Simulation summary

gaseous Ge(SiMe3)Cl3, name: trichloro(trimethylsilyl)germane / G0W0@ωB97X-D3(BJ)//ωB97X-D3(BJ) / ionisation energy of occupied level 7, counted from the highest, degenerate levels grouped 14.2 eV / ionisation energy of occupied level 8, counted from the highest, degenerate levels grouped 14.6 eV / ionisation energy of occupied level 9, counted from the highest, degenerate levels grouped 15.1 eV / ionisation energy of occupied level 10, counted from the highest, degenerate levels grouped 16.1 eV / ionisation energy of occupied level 11, counted from the highest, degenerate levels grouped 18.0 eV
In2O3 in the amorphous state, reaction In-O + H2 → In-H + H-O of one molecule with one In-O bond, single site chosen for a low-energy product: bond length 2.05 Å, In under attack bound to 5 O, departing O bound to 3 In with angles of 100° and 141° to that bond / r2SCAN+rVV10 (remark: not checked against measurements; a learned potential made the glass; the search is unsure in glasses with a metal) / pre-reactive complex energy relative to the separated reactants (free molecule and empty glass) 0.74 eV
NH2/NH-terminated β-Si3N4(0001) (6.0 and 6.0 nm⁻², respectively), reaction N-H* + Ge(NMe2)4 → N-Ge(NMe2)3* + HNMe2 (first ligand exchange), 1.50 nm² supercell / HSE06-D3(BJ)//r2SCAN+rVV10 (remark: not checked against measurements) / E(pre-reaction complex) − E(surface) − E(gas-phase reactant) -0.77 eV / energy of the separated products relative to the separated reactants -0.38 eV / reaction energy ΔE at the best site sampled, with reactants and products at infinite separation -0.53 eV / energy of reaction with all products still adsorbed, relative to the isolated reactants -0.86 eV / E_des of the gas-phase product 0.47 eV
TiN(111)/o-Hf0.5Zr0.5O2/TiN(111) heterostructure with extra O at an areal density of 5.6 nm⁻², O atom (bonded to 1 Si at 1.86 Å, 2 Hf at 2.19 to 2.43 Å and 2 Ti at 2.42 to 2.43 Å; bonded to the added Si; 1.3 Å outside the electrode's outer plane that the polarization points towards) at Si on Ti's site (in the electrode's outer plane that the polarization points towards) in a stack / PBEsol ΔSCF on r2SCAN geometries (remark: atoms' shifts narrowly missed their lab check; one small model of the interface; the oxide has a head-to-head domain wall; the oxide's binding energies are probably too high) / O 1s core-electron binding energy (CEBE) from the Fermi level, with one-line calibration to experiment 532.15 eV
reaction Rh(acac)(cod)* → Rh(cyclo[CCH2CH2CHCHCH2CH2CH])(acac)* + H* on Rh(211) precovered with 1.1 acac per nm², 1.78 nm² cell, acac: acetylacetonate, cod: 1,5-cyclooctadiene / rev-vdW-DF2 (remark: this method missed its lab check on clean surfaces' barriers) / Ea from the adsorbed reactant 0.28 eV / ETS − E(gas-phase reactant) -3.20 eV
Si_3≡C• defect near the interface of SiO2 on the polar faces of 4H-SiC, 0.8 Å into the 4H-SiC from interface 2, the C face, (000-1), of 4H-SiC against SiO2, total charge 0, reaction: C-H + H2O → C-OH + H2 / RPBE (remark: one path at one site in one model; not checked against measurements) / forward energy barrier 6.19 eV / Ea,rev 3.80 eV / energy of reaction (final minus initial state) 2.39 eV
non-crystalline In-Ga oxide of metal composition In:Ga = 2:1, Ga atom (bonded to 4 O; 2.77 Å from the defect) at an O vacancy with one H 2.6 Å away (charge -1; as H on metal; the missing O was bonded to 3 In and 1 Ga; the metals nearest to the vacant site are In at 1.7 Å, Ga at 2.2 Å, In at 2.2 Å, Ga at 2.5 Å and Ga at 3.5 Å) / r2SCAN (remark: such values missed their lab check; a learned potential made the glass; metals trap two of the electrons, and in HSE06 such forms are almost never as stable as charge +1; the sign means little, as η is near 1) / ⁷¹Ga NMR quadrupolar coupling parameter C_Q -14.7 MHz / asymmetry ηQ of the quadrupole coupling tensor 0.91
interstitial N at the coincidence interface of C54 TiSi2(001) with N-terminated TiN(111), a single solute atom per 1.38 nm², 7:19 in-plane cell ratio, misoriented by 4.2°, TiN strained -3.1%/-3.6%, shortest axis taken as a and longest as c / r2SCAN (remark: not checked against measurements; an idealized interface, with no sites tried inside the TiN; may depend strongly on the coverage; the host has moments that may be an artifact; the conductor would break within itself first; the fracture surfaces are metastable) / energy to move a solute from an interstitial site in bulk TiSi2 to the TiSi2 fracture surface (negative if bound) -2.76 eV